Simulation summary

[DFT-r2SCAN] MnP-type NiSi in Pnma, ε_biax = +1% in the (100) plane: longest distance from Si to its first shell of neighbours = 2.651 Å, strain normal to the (100) plane = -0.805 %
[DFT-HSE06] ZnCu₂SiS₂Te₂ in C2, ε_biax = +1.5% in the (001) plane: longest distance from Si to its first shell of neighbours = 2.175 Å, strain normal to the (001) plane = -1.446 %
[DFT-HSE06] SiGeN2O in P1, -0.75% biaxial strain in the (001) plane: longest distance from Si to its first shell of neighbours = 1.745 Å, strain normal to the (001) plane = 0.325 %
[DFT-HSE06] Cu2ZnSiS2Se2 in Fmm2, at 6 GPa: longest distance from Si to its first shell of neighbours = 2.247 Å, change in volume = -6.752 %
[DFT-HSE06] In2Si2S3O3 in P1, +2% uniaxial strain along [001]: longest distance from Si to its first shell of neighbours = 1.647 Å, mean transverse strain = -0.488 %
[DFT-r2SCAN] Si₂CN₄ in Aea2, ε_biax = +0.5% in the (001) plane: longest distance from Si to its first shell of neighbours = 1.733 Å, strain normal to the (001) plane = -0.213 %
[DFT-r2SCAN] GeSiO4 in Cmmm, at 6 GPa: longest distance from Si to its first shell of neighbours = 1.787 Å, change in volume = -2.034 %
[DFT-PBEsol] Si₇C in Amm2: longest distance from Si to its first shell of neighbours = 2.387 Å
[DFT-r2SCAN] ZnSiPSb in Cc, +0.75% biaxial strain in the (001) plane: longest distance from Si to its first shell of neighbours = 2.581 Å, strain normal to the (001) plane = -0.716 %
[DFT-r2SCAN] SiC in Imm2, ε_biax = +0.8% in the (100) plane: longest distance from Si to its first shell of neighbours = 1.935 Å, strain normal to the (100) plane = -0.179 %
[DFT-r2SCAN] MnP-type PdSi in Pnma, ε_biax = -2% in the (001) plane: longest distance from Si to its first shell of neighbours = 2.687 Å, strain normal to the (001) plane = 2.127 %
[DFT-r2SCAN] PbSiGe2 in C2/m, +2% uniaxial strain along [010]: longest distance from Si to its first shell of neighbours = 2.689 Å, mean transverse strain = -0.497 %
[DFT-HSE06] orthorhombic tridymite (SiO₂) in C222₁, ε_biax = +1% in the (100) plane: longest distance from Si to its first shell of neighbours = 1.611 Å, strain normal to the (100) plane = 0.566 %
[DFT-r2SCAN] Ge₂Sn₅Si in Cmm2: longest distance from Si to its first shell of neighbours = 2.635 Å
[DFT-r2SCAN] SiGe in Pmma, +1.5% biaxial strain in the (010) plane: longest distance from Si to its first shell of neighbours = 2.411 Å, strain normal to the (010) plane = -0.614 %
[DFT-r2SCAN] wurtzite-kesterite ZnCu₂SiS₄, ε_biax = +0.75% in the (001) plane: longest distance from Si to its first shell of neighbours = 2.154 Å, strain normal to the (001) plane = -0.614 %
[DFT-PBEsol] In₄SiGeS₂Te₄ in Amm2, 1 GPa: longest distance from Si to its first shell of neighbours = 2.331 Å, change in volume = -2.140 %
[DFT-r2SCAN] CoZr₂Si₂ in C2/m, under uniaxial strain of -1% in the [100] direction: longest distance from Si to its first shell of neighbours = 2.861 Å, mean transverse strain = 0.265 %
[DFT-r2SCAN] Sn₃Si₂ in Imm2, under uniaxial strain of +1% in the [010] direction: longest distance from Si to its first shell of neighbours = 2.636 Å, mean transverse strain = -0.227 %
[DFT-r2SCAN] Sn₅GeSi₃C₃ in Cm, ε_biax = -1% in the (010) plane: longest distance from Si to its first shell of neighbours = 2.591 Å, strain normal to the (010) plane = 0.554 %
[DFT-HSE06] ZnMgSi₂Sb₃P in P1, under uniaxial strain of +0.8% in the [001] direction: longest distance from Si to its first shell of neighbours = 2.600 Å, mean transverse strain = -0.204 %
[DFT-r2SCAN] Ni₃PdSi₄ in Amm2, ε_biax = +1% in the (100) plane: longest distance from Si to its first shell of neighbours = 2.929 Å, strain normal to the (100) plane = -1.359 %
[DFT-r2SCAN] SiSn in Pmma, ε_biax = +3.6% in the (001) plane: longest distance from Si to its first shell of neighbours = 2.637 Å, strain normal to the (001) plane = -2.970 %
[DFT-r2SCAN] orthorhombic BaSi2 in Pnma, +0.8% biaxial strain in the (010) plane: longest distance from Si to its first shell of neighbours = 2.415 Å, strain normal to the (010) plane = -0.532 %
[DFT-r2SCAN] Sn₃SiGe₄ in Amm2: longest distance from Si to its first shell of neighbours = 2.603 Å
[DFT-r2SCAN] Bi₂SiO₅ in Cmc2₁, under uniaxial strain of -2% in the [100] direction: longest distance from Si to its first shell of neighbours = 1.667 Å, mean transverse strain = 0.510 %
[DFT-PBEsol] GeSi₂ in Imma: longest distance from Si to its first shell of neighbours = 2.399 Å
[DFT-HSE06] SnCdSiO₅ in C2/c, 16 GPa: longest distance from Si to its first shell of neighbours = 1.619 Å, change in volume = -11.05 %
[DFT-r2SCAN] Si₄GeSn₃ in Pmm2, ε_biax = +0.8% in the (010) plane: longest distance from Si to its first shell of neighbours = 2.601 Å, strain normal to the (010) plane = -0.376 %
[DFT-r2SCAN] CrB-type YSi in Cmcm, under uniaxial strain of -0.8% in the [100] direction: longest distance from Si to its first shell of neighbours = 2.500 Å, mean transverse strain = 0.197 %
[r2SCAN+D3(BJ)] SiTe in Cmc2₁, ε_biax = -3% in the (010) plane: longest distance from Si to its first shell of neighbours = 2.510 Å, strain normal to the (010) plane = 2.607 %
[DFT-r2SCAN] PbSi₇C₂Ge₆ in Imm2, under uniaxial strain of +1.6% in the [001] direction: longest distance from Si to its first shell of neighbours = 2.322 Å, mean transverse strain = -0.496 %